DFT results

1. GaAs(110), with one OH on each top Ga and one H on each top As, etch step *Ga + *AsH2 + HF(g) → *Ga-F + AsH3(g) (HF turning AsH2 into AsH3; once the site has reacted with 1 HF), 1.35 nm² cell: ωB97M-V//r²SCAN+rVV10 (remark: not checked against measurements; a surface atom is also pulled from its site; includes a rearrangement after desorption; the surface is metastable, as it has a lower form) desorption energy (E_des) of the gas-phase product -0.38 eV
2. gas-phase reaction GaCl2(AsH3)⁻ → GaCl(AsH3) + Cl⁻: ωB97M-V//ωB97X-D3(BJ) (remark: not checked against measurements) ΔE_diss(0 K) 1.56 eV